Calculated properties

[r²SCAN] Ta6W5Cr (Immm): electronic DOS at the Fermi energy = 0.58 per eV per atom
[r²SCAN] TiTa2Rh9 (P4/mmm): (ρλ)_max (worst transport axis) = 11.6 ×10⁻¹⁶ Ω m²
[r²SCAN+rVV10] C8H14N4O4S2Zn (C2/c): energy separation between the two highest valence bands = 0.00 eV
[r²SCAN+U] Cu2Mn3Sn(PO4)6 (P1): magnetic moment per atom = 0.08 μB per atom
[r²SCAN] ScAu2Al2 (P4/nmm): cell volume per atom = 18.5 Å^3/atom
[r²SCAN] ScRu2RhGa4 (R-3m): (ρλ)_max (worst transport axis) = 51.6 ×10⁻¹⁶ Ω m²
[r²SCAN] TmYO2(OH)2 (Pm): density of states effective mass for electrons = 0.49 m0, effective density of states in the conduction band at 300 K = 8.6e+18 cm^-3, energy of the next conduction band above the lowest one = 0.50 eV, hole effective mass = 1.6 m0, density-of-states mass m_d* for holes = 2.4 m0, VB effective density of states at 300 K = 9.6e+19 cm^-3
[r²SCAN+U] Ca3FeAlHf2SiO12 (I-42d): energy above the convex hull = 0.0 meV per atom, mass density = 5.29 g/cm^3, energy of formation including the spin-orbit interaction = -3.372 eV per atom
[r²SCAN] YNi3Si2 (C2/m): electronic DOS at the Fermi energy = 0.47 per eV per atom
[r²SCAN+rVV10] PdPtBi6 (R-3): intraband plasma frequency = 4.92 eV, rms Fermi velocity ⟨v_F²⟩^(1/2) = 7.00 ×10⁵ m/s, resistivity–mean free path product (ρλ) = 15.4 ×10⁻¹⁶ Ω m², ω_p,min = 4.61 eV, Drude plasma energy (maximum over directions) = 5.07 eV, ρλ product along the best axis = 14.6 ×10⁻¹⁶ Ω m²
[r²SCAN] La2Fe9Al (Cmmm): magnetic moment per atom = 1.74 μB per atom
[r²SCAN] YTiGe3 (P63/mmc): (ρλ)_max (worst transport axis) = 32.1 ×10⁻¹⁶ Ω m²
[r²SCAN] Ag2BeSnS4 (I-42m): average Bader charge of Ag = 0.43 e, average Bader charge of Be = 1.68 e, average Bader charge of Sn = 1.60 e, average Bader charge of S = -1.04 e
[r²SCAN] Y2Sc3Ru2 (C2/m): CIELAB lightness L* = 78, CIELAB a* = -1, yellowness (b*) = -1, chroma C* = 2
[r²SCAN] ZnV4S8 (F-43m): energy above the convex hull = 0.0 meV per atom, cohesive energy = 4.51 eV per atom, mass density = 3.75 g/cm^3
[r²SCAN] La2Ir2Al (Immm): Fermi-level density of states g(E_F) in the presence of SOC = 0.64 per eV per atom, cohesive energy including spin-orbit coupling = 5.65 eV per atom